Simulation summary

r2SCAN predicts that AgAu3In (P21/m) has a ρ × λ (worst axis) of 15.6 ×10⁻¹⁶ Ω m².

r2SCAN gives La3Mg3PdAu2 (P-62m) a mean La Bader volume of 24.7 Å³, a mean Mg Bader volume of 9.9 Å³, a mean Pd Bader volume of 44.4 Å³ and a mean Au Bader volume of 38.6 Å³.